When Sr-Hf co-doped wurtzite AlN with 4.17% Sr and 4.17% Hf on the cation sites (zero external stress, single Al44Sr2Hf2N48 SQS cell, concerted ferroelectric switching via layered hexagonal geometry) is calculated with r2SCAN+rVV10 (remark: this method missed its lab check; real films switch at far lower fields), the intrinsic coercive field from the path's steepest slope (forward) is 29.3 MV/cm and the intrinsic coercive field from the path's steepest slope (backward) is 29.0 MV/cm.
We ran transition-state theory on r2SCAN+rVV10 on the reaction O-Ta(NMe2)4* + H2 → O-TaH(NMe2)3* + HNMe2 (co-reactant's ligand exchange; following O-H* + Ta(NMe2)5 → O-Ta(NMe2)4* + HNMe2; the grafted Ta is bonded to one O of the surface) on α-cristobalite SiO2(101) slab with 4.9 single Si–OH groups per square nanometer of surface (slab area 1.63 nm² per cell) (remark: this method missed its lab check on barriers) and found that its log10 of the rate of crossing the barrier in s⁻¹ (from the gas at 1 Torr, per free site, 100 °C) is -8.4, its log10 of the rate of crossing the barrier in s⁻¹ (from the gas at 1 Torr, per free site, 200 °C) is -5.9, its log10 of the rate of crossing the barrier in s⁻¹ (from the gas at 1 Torr, per free site, 300 °C) is -4.2 and its log10 of the rate of crossing the barrier in s⁻¹ (from the gas at 1 Torr, per free site, 400 °C) is -3.1.
When a surface O atom (bonded to Hf, and to Ga of the adsorbate; 0.1 Å above the adsorbate-free surface's top heavy atom) beside the adsorbed product of the step O-H* + O-Ga(OH)2* → (O)2Ga(OH)* + H2O (earlier: GaMe3 binds at O-H and loses Me as CH4, then H2O replaces the grafted group's Me with OH, releasing CH4 (twice)) on hydroxylated (-111) face of monoclinic-phase HfO2 bearing 2.3 terminal and 2.3 bridging OH groups per square nanometer (adsorbate coverage of 0.76 per nm²) is calculated with PBEsol ΔSCF on r2SCAN+rVV10 geometries (remark: its lab check passed, but had no case like this; the product may have lower forms), the core-level O 1s binding energy (from the vacuum level of the adsorbate-free surface, calibrated to one measured line) is 535.09 eV and the core-level O 1s binding-energy shift (relative to the substrate's own line) is -0.25 eV.
When an O atom (bonded to 1 In and 3 Zn at 1.89 to 2.23 Å) in a-InGaZnO (In:Ga:Zn = 1:3:6) (non-defective cell, melt-quench realization 5) is calculated with r2SCAN with semicore states (remark: such values missed their lab check; a learned potential made the glass), the quadrupole coupling C_Q of ¹⁷O is -1.14 MHz.
We ran HSE06 at r2SCAN's lattice on the V_Ge–P_Ge complex in alpha-quartz GeO2 (space group No. 152) (charge -1, C1 symmetry, local vibrational mode: the 3rd highest of 6 found about its light atoms, in a phonon gap) (remark: its lab check passed, but had no case like this; further local modes may be missing) and found that its harmonic wavenumber is 689 cm-1.
We ran r2SCAN ΔSCF on r2SCAN+rVV10 geometries on a surface Ni atom (bonded to 4 Si, and to Sn of the adsorbate; 0.1 Å above the adsorbate-free surface's top heavy atom) beside reacted Sn(NMe2)4 (split into C6H18N3Sn (on Ni and Si) and C2H6N (on Si)) on bare NiSi (010) substrate (Pnma axes, b < a, c) (adsorbate coverage of 0.44 per nm²) (remark: its lab check passed, but had no case like this; the thin slab distorts; the surface is metastable, as it has a lower form; its calibration, in a metal, may not carry over; other products may be lower) and found that its core-level Ni 2p3/2 binding energy (from the Fermi level, calibrated to one measured line) is 853.23 eV.
We ran HSE06 on a Sr_Ga center in beta-Ga2O3 (space group No. 12) (charge +2, spin 3/2, on the Ga site with 6 O at a mean 2.00 Å, about Cs symmetry, nucleus: O with 2 Ga at 1.88 to 2.04 Å and 1 Sr at 2.39 Å, with the most spin, mean of 2 alike) (remark: a lower, rearranged state exists; a state with opposed spins is lower; the ground state is unsure) and found that its principal ¹⁷O hyperfine value (smallest in size) is -0.92 MHz, its principal ¹⁷O hyperfine value (middle in size) is -1.36 MHz, its principal ¹⁷O hyperfine value (largest in size) is -91.6 MHz and its core-polarization part of the isotropic ¹⁷O hyperfine coupling is 25.7 MHz.
We ran PBEsol ΔSCF on r2SCAN+rVV10 geometries on a surface Cu atom (bonded to 9 Cu, and to W of the adsorbate; 0.1 Å above the adsorbate-free surface's top heavy atom; one of 3 alike) beside the adsorbed product of the step WCl4* → WCl3* + Cl* (earlier: WCl5 dissociates at its bond to Cl) on bare Cu(111) (coverage 1.14 per nm²) (remark: its lab check passed, but had no case like this; the product may have lower forms) and found that its core-level Cu 2p3/2 binding energy (from the Fermi level, calibrated to one measured line) is 932.59 eV and its core-level Cu 2p3/2 binding-energy shift (relative to the substrate's own line) is -0.22 eV.
We ran r2SCAN molecular dynamics on a primary P recoil in cubic InP (space group No. 216) (4 In nearest neighbours, 144-atom supercell at 0 K, initial velocity ~3° from [100] and 52° from the vector to one of those neighbours, aimed to miss the In atom 4.5 Å ahead by 1.9 Å) and found that its farthest excursion of the struck atom (after a recoil of 6.91 eV) is 1.73 Å, its farthest excursion of the struck atom (after a recoil of 8.29 eV) is 2.44 Å, its farthest excursion of the struck atom (after a recoil of 9.95 eV) is 3.11 Å, its farthest excursion of the struck atom (after a recoil of 10.9 eV) is 6.09 Å and its farthest excursion of the struck atom (after a recoil of 11.9 eV) is 5.52 Å.
When the intermediate in the aqueous cleavage of the Sn-O bond of Sn(OH)3-OSn(OH)2CH3 (a cluster model of a tin-oxo resist) by HF with H3O⁺ (3 further explicit waters, etchant at 1 mol/L, its parts already together, a path on which the metal first binds the new group; at this point: with the bond whole and a new group other than water on the metal) is calculated with B3LYP-D4/C-PCM, the Sn-O distance (bond to the leaving group) is 2.141 Å, the Sn-F distance (new bond) is 2.018 Å and the angle between the new bond and the bond to the leaving group is 171 degrees.
When Si-H oxidation in Si(OSiH3)(SiH3)2-H by aqueous ClO⁻ (Si native oxide cluster model) (1 M etchant, +3 explicit H2O, multi-step oxidation) is calculated with ωB97M-V/SMD//B3LYP-D4 (remark: this method missed its lab check; no saddle was found, so a constrained structure stands in for it), the electronic energy of the first transition state relative to the separated reactants (Si-O forms) is -42.0 kJ/mol.
When single Sr atom on suspended single-layer 1H-MoSe2 with one V_Se in the top face is calculated with HSE06+rVV10 on r2SCAN+rVV10 geometries (remark: the same calculation in r2SCAN+rVV10 missed its lab check), the binding energy (at its deepest site, against the free atom, positive if bound) is 4.26 eV, the energy relative to the free atom (at the transition state for passing through) is 2.05 eV, the energy relative to an adatom on the pristine sheet (at its deepest site) is -2.95 eV and the energy relative to an adatom on the pristine sheet (at the transition state for passing through) is 3.35 eV.
When an O atom (bonded to 2 In, 1 Ga and 1 Zn; 2.66 Å from the defect) at interstitial H (charge +1; as a hydroxyl; nearest metals Zn at 2.4 Å, Zn at 2.5 Å, In at 2.6 Å, Ga at 2.6 Å and Ga at 2.8 Å) in a-InGaZnO (In:Ga:Zn = 4:1:1) is calculated with LAK on r2SCAN geometries (remark: such values missed their lab check; a learned potential made the glass), the quadrupole coupling C_Q of ¹⁷O is 2.34 MHz.
When a Ga atom (bonded to 4 O; 3.03 Å from the defect) at an O vacancy with one H 4.4 Å away (charge +1; as H on metal; the missing O was bonded to 2 Ga and 1 Zn; the metals nearest to the vacant site are Ga at 1.8 Å, Ga at 2.0 Å, Zn at 2.7 Å, Zn at 2.9 Å and Zn at 3.2 Å) in amorphous InGaZnO4 (cooled at 3 K/ps) is calculated with r2SCAN (remark: not checked against measurements; a learned potential made the glass; without the cell's charged background, about 0.2 eV higher per unit of positive charge; with the core hole its sign may differ), the initial-state Ga 1s binding-energy shift (relative to its element's mean in the defect-free film) is 0.38 eV and the initial-state Ga 1s binding-energy shift (relative to the same atom without the defect) is 0.20 eV.
We ran ωB97M-V/SMD//B3LYP-D4 with 12 explicit outer waters on the binding of F⁻ to [Ge(H2O)4]²⁺ in water to give [GeF(H2O)2]⁺ and 2 H2O (remark: this method missed its lab check; the method's mean absolute error on like measurements is 2.5 log units) and found that its log10 of the binding constant at 25 °C is 8.8 and its standard Gibbs energy of reaction at 25 °C is -50.3 kJ/mol.
We ran r2SCAN on HSE06 geometries on the P_C–F_C complex in 4H-SiC (4H polytype, charge +1, spin 1/2, on the quasi-cubic site of C and the quasi-cubic site of C, about C1 symmetry, nucleus: C with 4 Si at 1.86 to 1.90 Å, 1.86 Å from the atom with the most spin) and found that its net spin on the atom (in its Voronoi cell) is 0.060 electrons.